Within DFT (r2SCAN), the 14 O atoms (those within 4 Å of the defect) at an O vacancy holding one H (charge -1; as H on metal; the missing O was bonded to 1 In and 2 Zn; nearest metals In at 1.7 Å, Zn at 1.8 Å, Zn at 1.9 Å, Zn at 2.5 Å and Zn at 3.2 Å) in amorphous InGaZnO4 of low density (5.24 g/cm³) (remark: not checked against measurements; a learned potential made the glass; metals trap two of the electrons, and in HSE06 such forms are almost never as stable as charge +1; without the cell's charged background, about 0.2 eV higher per unit of positive charge) is found to have an initial-state contribution to the mean oxygen 1s binding-energy shift from the same atoms in the absence of the defect of -0.02 eV.
Pt_3/ML-WS$_{2}$ (ML = monolayer) (minimum-energy surface-parallel geometry) was studied in r2SCAN+rVV10, where its minimum intra-cluster Pt-Pt bond length equals 2.54 Å, its closest contact with a surface S atom equals 2.18 Å, its Bader net charge on the supported cluster (positive = electron-deficient) equals -0.02 e, its μ$_{spin}$(cluster), Hirshfeld equals 1.8 μB and its cluster–substrate binding energy excluding the relaxation of the detached cluster (positive = bound) equals 2.96 eV.
Within RPBE, Sc substituting for Al at the Al$_{3}$Sc(111)/Ta-terminated WC-type TaN(0001) coincidence interface (interface area per antisite atom 0.87 nm², commensurate at 1:4 surface cells, 0° twist, TaN strains -1.6% / -1.6%) (remark: the same calculation in r2SCAN missed its lab check; an idealized interface, with no sites tried inside the TaN; the conductor would break within itself first) is found to have a Rice–Wang ΔW$_{sep}$ per antisite atom, antisite on the TaN fracture surface (negative = embrittling) of -0.39 eV.
the isolated neutral V–Zr diatomic system (Φ = V/V$_{C}$, with V$_{C}$ the bare-nucleus Coulomb repulsion, lowest electronic state found) was studied in scalar-relativistic r2SCAN (remark: not checked against measurements; r2SCAN's free V atom has a configuration that isn't the lowest in CCSD(T); r2SCAN's free Zr atom has a configuration that isn't the lowest in CCSD(T)), where its φ(r = 0.9 Å) equals 0.0121, its φ(r = 1 Å) equals 0.00815, its φ(r = 1.1 Å) equals 0.00538, its φ(r = 1.2 Å) equals 0.00348, its φ(r = 1.3 Å) equals 0.00215 and its φ(r = 1.4 Å) equals 0.00123.
Si$_{2}$H$_{6}$(ads) → SiH$_{3}$SiH$_{2}$(ads) + H(ads) on Mo(110) at a (CH$_{3}$)$_{3}$CN precoverage of 2.9 nm⁻² (surface cell area 1.75 nm²) was studied in harmonic transition-state theory on RPBE//rev-vdW-DF2 (remark: it may split as it lands; the saddle is mainly another motion than the bond's breaking; the reactant is unbound in this method, so this means little), where its log10 k$_{fwd}$ (s⁻¹) at 200 °C equals 3.7, its log10 k$_{fwd}$ (s⁻¹) at 300 °C equals 5.1 and its log10 k$_{fwd}$ (s⁻¹) at 400 °C equals 6.0.
An O atom (of a hydroxyl; neighbours Zn at 2.00 Å (which has 4 O), Zn at 2.07 Å (4 O), In at 2.22 Å (5 O); H at 0.983 Å; 0.98 Å from the defect) at an O vacancy holding two H (charge +2; as one H on metal and a hydroxyl; the missing O was bonded to 1 In and 3 Zn; nearest metals Zn at 1.9 Å, Zn at 2.2 Å, In at 2.3 Å, Zn at 2.8 Å and Zn at 3.1 Å) in amorphous indium zinc oxide with an atomic In:Zn ratio of 1:5 was studied in HSE06 on r2SCAN geometries (remark: such values missed their lab check; a learned potential made the glass), where its ¹⁷O quadrupole coupling C_Q (eQV_zz/h) equals -4.70 MHz and its η (EFG) equals 0.49.
The O PKA in aluminum oxide (Al$_{2}$O$_{3}$) (α-Al2O3 structure type, 4 coordinating Al atoms, supercell of 190 atoms at 0 K, launched along [-0.2 -0.8 1 -0.17] with 24.8 eV of kinetic energy, 61° from the vector to a coordinating atom, Al atom 3.1 Å ahead lying 0.9 Å off the recoil line, individual trajectory) was studied in RPBE on r2SCAN geometries (remark: not checked against measurements), where its E$_{stored}$ (relaxed defect configuration) equals 10.86 eV.
The reaction In* + Al(CH3)3(g) → [1 Al in In's place]* + In(CH3)3(g) at a top In atom (originally bonded to 5 O) on clean bixbyite In$_{2}$O$_{3}$(111) (1.78 nm² surface cell) was studied in r2SCAN+rVV10 (remark: not checked against measurements), where its ΔE$_{rxn}$ of the conversion equals -1.47 eV.
Within optB88-vdW//rev-vdW-DF2, the reaction CH3CH(CH3)OH* → CH3C(CH3)OH* + H* on Ir(111) (remark: not checked against measurements) is found to have a reaction energy with each species adsorbed separately of -0.10 eV.
The reaction Y(acac)3* → Y vacancy + Y(acac)3(g) at a top Y atom (originally bonded to 8 F) on YF3(010) (1.66 nm² cell) was studied in HSE06-D3(BJ)//r2SCAN+rVV10 (remark: not checked against measurements; a state may be metastable), where its energy cost of releasing the etch product from the surface into the gas phase equals 4.18 eV.
A C atom (in C3H9Si; bonded to 3 H and Si; C-Si 1.86 Å; one of 2 alike) of reacted SiMe3Cl (split into C3H9Si (on O) and Cl (on Hf)) on fluorinated (001) surface of monoclinic HfO$_{2}$ with a bridging F coverage of 7.6 nm⁻² (areal coverage of 0.95 per square nanometer) was studied in HSE06 ΔSCF on r2SCAN+rVV10 geometries (remark: not checked against measurements; one of several forms of this termination; the surface is metastable, as it has a lower form; other products may be lower), where its C 1s XPS chemical shift vs. C bonded to 3 H and one Si in gas-phase TMCS equals -0.81 eV.
Aluminum incorporated on the titanium sublattice in tetragonal STO (charge 0, spin 1/2, about C1 symmetry, nucleus: Ti with 6 O at 1.82 to 2.16 Å, 2.16 Å from the atom with the most spin) was studied in r2SCAN on HSE06 geometries (remark: this charge is never the stable one; some of the distortion may be the host's own; the sign means little, as η is near 1), where its ⁴⁷Ti quadrupolar coupling constant equals 12.0 MHz.
Within DFT-PBEsol, a single W adatom on a 2-ML pseudomorphic Ta film on W(110) (remark: not checked against measurements; the added element's arrangement is assumed) is found to have a surface migration energy by the hopping mechanism, easiest direction of 0.660 eV.
Within r2SCAN+rVV10, tricarbonyl(2,3-dimethylbutadiene)ruthenium adsorbed on amorphous TiO2 with 4.1 OH per nm² (1.46 nm² cell) (remark: one patch of a glass that a learned potential made) is found to have a change in the cell's dipole moment on adsorption (positive if its positive end points outward) of -0.15 e Å, a zero-point energy correction to the adsorption energy of 0.02 eV and an entropy change on adsorption (harmonic approximation, 250 °C, 1 bar) of -197 J/(mol K).
the acid–base equilibrium [Bi(OH)(H2O)5]²⁺ ⇌ H⁺ + [Bi(OH)2(H2O)4]⁺ in aqueous medium was studied in DLPNO-CCSD(T)/CBS//B3LYP-D4 plus ωB97M-V/SMD solvation with no outer waters and a literature proton hydration energy (remark: the same calculation in ωB97M-V/SMD missed its lab check; the method's mean absolute error on like measurements is 4.4 log units), where its pKa (25 °C) equals 1.3.
rhodium metal (Rh) [#225] (tensile loading in the [100] direction, uniaxial stress state) was studied in RPBE (remark: past the first instability in r2SCAN), where its Cauchy stress at 12.5% tensile strain equals 26.5 GPa, its Cauchy stress at 15% tensile strain equals 28.3 GPa, its Cauchy stress at 17.5% tensile strain equals 29.4 GPa, its Cauchy stress at 20% tensile strain equals 30.2 GPa, its Cauchy stress at 22.5% tensile strain equals 31.0 GPa and its Cauchy stress at 25% tensile strain equals 31.6 GPa.